DFT results

Formula; Symmetry; Theory; ScInO3–ScAlO3 mixing energy (R32 endmembers as reference) [meV per atom]
InAlSc2O6; R3, #146; PBE; -5.434